formula; functional; volume [Å³ per atom]
olivine-type Ca2SiS4; DFT (r2SCAN); 25